DFT results

DFT-PBEsol predicts that Mn6FeCo5 (Immm) has a polycrystalline longitudinal sound velocity of 6.636 km s⁻¹, a polycrystalline shear wave velocity of 3.600 km s⁻¹ and a Debye characteristic temperature from elastic data of 537.5 K.